Computed values

With PET-OMat-S (machine-learned potential), we obtain for orthorhombic Mg2Ag3PdZn2 in Fmmm a formation enthalpy of -0.27 eV atom⁻¹.

Calculations on triclinic Ag4B4TeSSe6 in P1 with TPSS (remark: doubtful: it includes the strain energy of another functional's geometry) yield a formation enthalpy of -0.02 eV atom⁻¹.

Calculations on tetragonal Ti4CuPt3Al8 in I4/mmm with MACE-MPA-0 (machine-learned potential) yield a formation enthalpy of -0.62 eV atom⁻¹.

Calculations on orthorhombic Y2HfO5 in Cmcm with r2SCAN yield a formation enthalpy of -3.91 eV atom⁻¹.